Q: What does rev-vdW-DF2 give for atomic H on Cp-precovered Rh(111) (1.3 Cp/nm²) (A = 1.57 nm²) (remark: this method missed its lab check on clean surfaces; the clean surface's cell may differ in width)?
A: The coverage-induced change in adsorption energy from the clean surface (positive if weaker) is 0.00 eV.

Q: What does HSE06 on r²SCAN geometries give for an O atom (bonded to 1 In, 1 Ga and 1 Zn; 3.72 Å from the defect) at interstitial H (charge -1; as a hydroxyl; nearest metals Zn at 2.6 Å, In at 2.7 Å, In at 2.8 Å, In at 3.0 Å and Ga at 3.2 Å) in a-InGaZnO (In:Ga:Zn = 2:2:1) (remark: such values missed their lab check; a learned potential made the glass; metals trap two of the electrons, and in HSE06 such forms are almost never as stable as charge +1; includes a lasting rearrangement of the glass; the sign means little, as η is near 1)?
A: The NQCC C_Q for ¹⁷O is 5.53 MHz.